First-principles data

compound; system; theory; remark; C 1s binding energy (referenced to the vacuum level of the adsorbate-free surface, calibrated to one measured line) [eV]
Si(100)-(2×1), with one H on each dimer atom; "C atom (in C7H10Ru; bonded to 2 H and 2 C) of the adsorbed product of the step Si-H* + Ru(EtCp)(dmpd) → Si-Ru(EtCp)* + Hdmpd (dmpd = 2,4-dimethylpentadienyl), coverage 0.85 per nm²"; HSE06 ΔSCF on r2SCAN+rVV10 geometries; "its lab check passed, but had no case like this; the product may have lower forms"; 290.24